Computed values

Cs2I3BrF2 (I4mm) | HISS | conduction-band effective mass: 0.44 m_e